First-principles data

Compound & Case & Theory & Remark & Segregation energy from its most stable site in bulk Mo (negative if bound) (most stable site) [eV] \\
\hline
bcc-Mo Σ11[1$\bar{1}$0](332) STGB with Ni impurities & 1.07 at/nm² of solute & RPBE & the same calculation in r2SCAN missed its lab check & -1.30 \\